Computed values

| crystal | case | functional | remark | X-ray absorption cross-section σ at O K-edge peak 1 of 2 [Mb] | O K-edge XAS intensity at the top of peak 2 of 2 (as a cross section) [Mb] |
|---|---|---|---|---|---|
| InGaZnO4 in a low-density amorphous state at 4.75 g/cm³ | O atom (neighbours In at 2.11 Å (which has 5 O), In at 2.14 Å (6 O), In at 2.17 Å (5 O), In at 2.23 Å (5 O)), quenched configuration 3, free of defects, after an energy-lowering rearrangement, broadening width 1 eV, measured ZnO peak used as the energy calibration standard | r2SCAN with half a core hole | not checked against measurements; a learned potential made the glass | 0.94 | 1.07 |